Sc5RuAg4 in P4/mmm
functional: r2SCAN
EFG Vzz (Ru): 4.48 ×10²¹ V/m²
asymmetry parameter of the electric field gradient at Ru: 0.00
unsigned quadrupole coupling constant (QCC) of Ru: 49.8 MHz
highest pure quadrupole resonance frequency of ruthenium: 15.0 MHz

NaNpMo2O8 in I-4
functional: r²SCAN+U
on-site magnetic moment m_Np: 3.45 μB

PbNiSi2O6 in C2/c
functional: r²SCAN+U
formation energy relative to the convex hull: 20 meV per atom
density: 5.92 g/cm^3
E_form (SOC): -2.360 eV/atom

cubic strontium chloride
functional: r²SCAN+rVV10
C11: 77.3 GPa
C12: 21.1 GPa
C44: 10.4 GPa
observed: C11 70.2 GPa, C12 16.4 GPa, C44 9.45 GPa (fluorite, single crystal, 300 K, ultrasonic)

Mg6ZrO8 in Fm-3m
functional: r2SCAN
B0: 137 GPa

LaRhCu4 in Cmmm
functional: r2SCAN
calculated Eg: 0.00 eV

BaPdAuGaSn in P4/nmm
functional: r2SCAN
N(EF): 0.33 per eV per atom

CaScOsO6 in P-31c
functional: r2SCAN
number of 3d electrons per scandium atom in filled states: 1.2
scandium 3d band centre (filled states only, Fermi level at zero): -4.10 eV
number of 5d electrons per osmium atom in filled states: 4.8
osmium 5d band centre (filled states only, Fermi level at zero): -6.49 eV
number of 2p electrons per oxygen atom in filled states: 4.9
oxygen 2p band centre (filled states only, Fermi level at zero): -3.68 eV